Computed values

crystal, system, theory, remark, initial-state In 1s core-level binding energy shift relative to the In average in the defect-free film [eV], "In 1s BE shift (initial state only, same atom, defective minus pristine) [eV]"
a-In₂O₃, "In atom (bonded to 5 O; 3.61 Å from the defect) at interstitial H (charge -1; as H on metal; nearest metals In at 1.9 Å, In at 2.0 Å, In at 2.8 Å, In at 3.3 Å and In at 3.6 Å)", r2SCAN, "not checked against measurements; a learned potential made the glass; usually not the lowest form at this charge; without the cell's charged background, about 0.2 eV higher per unit of positive charge; with the core hole its sign may differ", -0.24, -0.11
amorphous In-Ga-Zn oxide (In:Ga:Zn = 3:1:1), "In atom (bonded to 5 O; to 6 O without the defect; 2.33 Å from the defect) at an O vacancy holding one H (charge -1; as H on metal; the missing O was bonded to 3 In and 1 Ga; nearest metals Ga at 1.6 Å, In at 1.8 Å, In at 2.3 Å, In at 2.7 Å and In at 3.4 Å)", r2SCAN, "not checked against measurements; a learned potential made the glass; metals trap two of the electrons, and in HSE06 such forms are almost never as stable as charge +1; without the cell's charged background, about 0.2 eV higher per unit of positive charge; with the core hole its sign may differ", -0.01, 0.27
amorphous oxide with a metal composition of In:Ga:Zn = 3:1:2, "In atom (with a share of the trapped electrons; neighbours O at 2.06, 2.15 and 2.16 Å; nearest metal In at 2.87 Å; 1.28 Å from the defect) at an O vacancy with one H 4.0 Å away (charge -1; as H on metal; the missing O was bonded to 2 In and 2 Zn; the metals nearest to the vacant site are In at 1.3 Å, In at 1.7 Å, In at 2.8 Å, Zn at 3.8 Å and Ga at 3.8 Å)", r2SCAN, "not checked against measurements; a learned potential made the glass; metals trap two of the electrons, and in HSE06 such forms are almost never as stable as charge +1; without the cell's charged background, about 0.2 eV higher per unit of positive charge; with the core hole its sign may differ", 0.06, 0.36
amorphous indium zinc oxide with an atomic In:Zn ratio of 1:1, "In atom (bonded to 5 O; 3.07 Å from the defect) at interstitial H (charge +1; as a hydroxyl; nearest metals Zn at 2.5 Å, Zn at 2.6 Å, Zn at 2.6 Å, In at 2.6 Å and In at 2.8 Å)", r2SCAN, "not checked against measurements; a learned potential made the glass; without the cell's charged background, about 0.2 eV higher per unit of positive charge; with the core hole its sign may differ", 0.42, -0.02
amorphous oxide with a metal composition of In:Ga:Zn = 4:1:1, "In atom (bonded to 5 O; 3.02 Å from the defect) at interstitial H (charge +1; as a hydroxyl; nearest metals Ga at 2.7 Å, In at 2.7 Å, In at 2.8 Å, In at 2.9 Å and In at 3.0 Å)", r2SCAN, "not checked against measurements; a learned potential made the glass; includes a lasting rearrangement of the glass; without the cell's charged background, about 0.2 eV higher per unit of positive charge; with the core hole its sign may differ", 0.00, 0.14
amorphous indium gallium oxide with an atomic In:Ga ratio of 2:1, "In atom (bonded to 6 O; 3.25 Å from the defect) at an O vacancy holding one H (charge -1; as H on metal; the missing O was bonded to 2 In and 1 Ga; nearest metals Ga at 1.8 Å, In at 2.0 Å, In at 2.4 Å, In at 3.4 Å and In at 3.5 Å)", r2SCAN, "not checked against measurements; a learned potential made the glass; it may ionize in a larger cell; metals trap two of the electrons, and in HSE06 such forms are almost never as stable as charge +1; includes a lasting rearrangement of the glass; without the cell's charged background, about 0.2 eV higher per unit of positive charge; with the core hole its sign may differ", -0.23, 0.05
amorphous indium zinc oxide with an atomic In:Zn ratio of 2:1, "In atom (bonded to 5 O; to 4 O without the defect; 3.18 Å from the defect) at an O vacancy (charge +2; the missing O was bonded to 3 In; nearest metals In at 2.4 Å, In at 2.5 Å, Zn at 2.8 Å, In at 3.2 Å and In at 3.4 Å)", r2SCAN, "not checked against measurements; a learned potential made the glass; without the cell's charged background, about 0.2 eV higher per unit of positive charge; with the core hole its sign may differ", 0.60, 0.45
amorphous In-Ga-Zn oxide (In:Ga:Zn = 2:3:1), "In atom (with a share of the trapped electrons; neighbours O at 2.12, 2.23, 2.36 and 2.37 Å; nearest metal Zn at 2.66 Å; 3.88 Å from the defect) at an O vacancy with one H 6.0 Å away (charge -1; as H on metal; the missing O was bonded to 1 In and 2 Ga; the metals nearest to the vacant site are In at 2.0 Å, Zn at 2.3 Å, Ga at 2.5 Å, Ga at 3.0 Å and In at 3.1 Å)", r2SCAN, "not checked against measurements; a learned potential made the glass; it may ionize in a larger cell; metals trap two of the electrons, and in HSE06 such forms are almost never as stable as charge +1; without the cell's charged background, about 0.2 eV higher per unit of positive charge; with the core hole its sign may differ", 0.25, 0.72
amorphous indium gallium oxide with an atomic In:Ga ratio of 1:5, "In atom (bonded to 5 O and 1 H; to 6 O without the defect; 1.86 Å from the defect) at an O vacancy holding one H (charge -1; as H on metal; the missing O was bonded to 1 In and 2 Ga; nearest metals Ga at 1.3 Å, Ga at 1.8 Å, In at 2.4 Å, Ga at 3.1 Å and Ga at 3.6 Å)", r2SCAN, "not checked against measurements; a learned potential made the glass; the structure isn't a minimum in HSE06; it may ionize in a larger cell; metals trap two of the electrons, and in HSE06 such forms are almost never as stable as charge +1; without the cell's charged background, about 0.2 eV higher per unit of positive charge; with the core hole its sign may differ", -0.49, -0.35
amorphous oxide with a metal composition of In:Ga:Zn = 1:4:1, "In atom (bonded to 5 O; 3.49 Å from the defect) at interstitial H (charge -1; as H on metal; nearest metals Zn at 1.7 Å, Zn at 1.7 Å, Ga at 2.6 Å, Ga at 3.1 Å and In at 3.3 Å)", r2SCAN, "not checked against measurements; a learned potential made the glass; usually not the lowest form at this charge; without the cell's charged background, about 0.2 eV higher per unit of positive charge; with the core hole its sign may differ", 0.53, 0.23
amorphous oxide with a metal composition of In:Ga:Zn = 10:1:1, "In atom (bonded to 5 O; to 6 O without the defect; 2.45 Å from the defect) at an O vacancy holding one H (charge +1; as H on metal; the missing O was bonded to 4 In; nearest metals In at 2.1 Å, In at 2.1 Å, In at 2.5 Å, In at 2.9 Å and Zn at 3.7 Å)", r2SCAN, "not checked against measurements; a learned potential made the glass; without the cell's charged background, about 0.2 eV higher per unit of positive charge; with the core hole its sign may differ", 0.04, 0.38
amorphous oxide with a metal composition of In:Ga:Zn = 2:1:2, "In atom (bonded to 4 O; 3.82 Å from the defect) at an O vacancy (charge +2; the missing O was bonded to 1 In, 1 Ga and 1 Zn; nearest metals Zn at 2.7 Å, Zn at 2.7 Å, Ga at 2.8 Å, In at 3.1 Å and Ga at 3.6 Å)", r2SCAN, "not checked against measurements; a learned potential made the glass; includes a lasting rearrangement of the glass; without the cell's charged background, about 0.2 eV higher per unit of positive charge; with the core hole its sign may differ", 0.11, -0.03
amorphous In-Zn oxide (In:Zn = 5:1), "In atom (bonded to 7 O; 3.64 Å from the defect) at an O vacancy holding one H (charge +1; as H on metal; the missing O was bonded to 3 In and 1 Zn; nearest metals In at 2.1 Å, In at 2.2 Å, In at 2.6 Å, Zn at 3.3 Å and In at 3.4 Å)", r2SCAN, "not checked against measurements; a learned potential made the glass; without the cell's charged background, about 0.2 eV higher per unit of positive charge; with the core hole its sign may differ", -0.16, 0.02
amorphous indium gallium oxide with an atomic In:Ga ratio of 3:1, "In atom (bonded to 5 O; 3.41 Å from the defect) at interstitial H (charge -1; as a hydroxyl; nearest metals Ga at 2.3 Å, In at 2.4 Å, Ga at 2.6 Å, In at 2.6 Å and In at 3.4 Å)", r2SCAN, "not checked against measurements; a learned potential made the glass; it may ionize in a larger cell; metals trap two of the electrons, and in HSE06 such forms are almost never as stable as charge +1; without the cell's charged background, about 0.2 eV higher per unit of positive charge; with the core hole its sign may differ", -0.03, -0.28
amorphous In-Ga oxide (In:Ga = 1:1), "In atom (neighbours O at 2.02, 2.08, 2.23 and 2.24 Å; H at 1.79 Å; nearest metal Ga at 2.89 Å; 1.79 Å from the defect) at an O vacancy holding two H (charge +2; as one H on metal and a hydroxyl; the missing O was bonded to 3 In and 1 Ga; nearest metals In at 2.0 Å, In at 2.2 Å, Ga at 2.4 Å, In at 2.8 Å and In at 3.8 Å)", r2SCAN, "not checked against measurements; a learned potential made the glass; without the cell's charged background, about 0.2 eV higher per unit of positive charge; with the core hole its sign may differ", 0.47, 0.23
amorphous oxide with a metal composition of In:Ga:Zn = 1:2:1, "In atom (bonded to 5 O; 3.29 Å from the defect) at an O vacancy holding one H (charge +1; as H on metal; the missing O was bonded to 2 In, 1 Ga and 1 Zn; nearest metals Zn at 2.0 Å, In at 2.2 Å, In at 2.3 Å, Ga at 2.5 Å and In at 3.3 Å)", r2SCAN, "not checked against measurements; a learned potential made the glass; without the cell's charged background, about 0.2 eV higher per unit of positive charge; with the core hole its sign may differ", 0.31, 0.17
a-InGaZnO₄, "In atom (bonded to 5 O; 2.80 Å from the defect) at an O vacancy with one H 2.7 Å away (charge -1; as H on metal; the missing O was bonded to 1 In and 2 Zn; the metals nearest to the vacant site are Zn at 1.2 Å, Zn at 1.8 Å, In at 2.3 Å, Ga at 2.9 Å and Ga at 2.9 Å)", r2SCAN, "not checked against measurements; a learned potential made the glass; metals trap two of the electrons, and in HSE06 such forms are almost never as stable as charge +1; without the cell's charged background, about 0.2 eV higher per unit of positive charge; with the core hole its sign may differ", -0.11, -0.07
amorphous oxide with a metal composition of In:Ga:Zn = 2:2:1, "In atom (bonded to 6 O; to 5 O without the defect; 2.98 Å from the defect) at interstitial H (charge +1; as a hydroxyl; nearest metals In at 2.7 Å, Zn at 2.9 Å, In at 3.0 Å, Zn at 3.0 Å and In at 3.0 Å)", r2SCAN, "not checked against measurements; a learned potential made the glass; includes a lasting rearrangement of the glass; without the cell's charged background, about 0.2 eV higher per unit of positive charge; with the core hole its sign may differ", -0.24, 0.10
amorphous indium zinc oxide with an atomic In:Zn ratio of 1:2, "In atom (bonded to 5 O; 3.77 Å from the defect) at an O vacancy holding one H (charge -1; as H on metal; the missing O was bonded to 4 Zn; nearest metals Zn at 1.8 Å, Zn at 1.8 Å, Zn at 2.0 Å, Zn at 2.1 Å and Zn at 2.9 Å)", r2SCAN, "not checked against measurements; a learned potential made the glass; it may ionize in a larger cell; metals trap two of the electrons, and in HSE06 such forms are almost never as stable as charge +1; without the cell's charged background, about 0.2 eV higher per unit of positive charge; with the core hole its sign may differ", 0.19, 0.03
amorphous oxide with a metal composition of In:Ga:Zn = 1:1:4, "In atom (bonded to 4 O and 1 H; to 4 O without the defect; 2.06 Å from the defect) at interstitial H (charge -1; as H on metal; nearest metals In at 1.8 Å, In at 2.1 Å, Zn at 2.2 Å, Zn at 2.4 Å and Zn at 3.2 Å)", r2SCAN, "not checked against measurements; a learned potential made the glass; usually not the lowest form at this charge; without the cell's charged background, about 0.2 eV higher per unit of positive charge; with the core hole its sign may differ", 0.27, -0.27
amorphous oxide with a metal composition of In:Ga:Zn = 3:2:1, "In atom (with a share of the trapped electrons; neighbours O at 2.10, 2.28 and 2.33 Å; H at 1.86 Å; nearest metal Ga at 2.60 Å; 1.84 Å from the defect) at an O vacancy with one H 2.3 Å away (charge -1; as H on metal; the missing O was bonded to 2 In and 2 Ga; the metals nearest to the vacant site are In at 1.8 Å, Ga at 2.2 Å, In at 2.4 Å, Ga at 2.4 Å and In at 2.8 Å)", r2SCAN, "not checked against measurements; a learned potential made the glass; metals trap two of the electrons, and in HSE06 such forms are almost never as stable as charge +1; without the cell's charged background, about 0.2 eV higher per unit of positive charge; with the core hole its sign may differ", 0.29, 0.42
amorphous oxide with a metal composition of In:Ga:Zn = 5:1:6, "In atom (bonded to 4 O and 1 H; to 5 O without the defect; 2.00 Å from the defect) at an O vacancy holding one H (charge +1; as H on metal; the missing O was bonded to 3 In and 1 Zn; nearest metals Zn at 2.0 Å, In at 2.3 Å, In at 2.4 Å, In at 2.8 Å and In at 2.8 Å)", r2SCAN, "not checked against measurements; a learned potential made the glass; without the cell's charged background, about 0.2 eV higher per unit of positive charge; with the core hole its sign may differ", 0.05, 0.11
amorphous In-Ga-Zn oxide (In:Ga:Zn = 2:1:3), "In atom (with a share of the trapped electrons; neighbours O at 2.16, 2.18, 2.23 and 2.39 Å; nearest metal Zn at 2.67 Å; 2.56 Å from the defect) at an O vacancy holding one H (charge -1; as H on metal; the missing O was bonded to 3 In; nearest metals In at 2.1 Å, In at 2.6 Å, In at 2.6 Å, Ga at 2.6 Å and Ga at 3.1 Å)", r2SCAN, "not checked against measurements; a learned potential made the glass; the structure isn't a minimum in HSE06; it may ionize in a larger cell; metals trap two of the electrons, and in HSE06 such forms are almost never as stable as charge +1; without the cell's charged background, about 0.2 eV higher per unit of positive charge; with the core hole its sign may differ", -0.19, -0.01
amorphous oxide with a metal composition of In:Ga:Zn = 1:3:2, "In atom (bonded to 6 O; 3.89 Å from the defect) at an O vacancy holding one H (charge -1; as H on metal; the missing O was bonded to 2 Ga and 2 Zn; nearest metals Ga at 1.8 Å, Zn at 2.2 Å, Ga at 2.4 Å, Zn at 3.3 Å and Ga at 3.6 Å)", r2SCAN, "not checked against measurements; a learned potential made the glass; metals trap two of the electrons, and in HSE06 such forms are almost never as stable as charge +1; without the cell's charged background, about 0.2 eV higher per unit of positive charge; with the core hole its sign may differ", -0.15, 0.21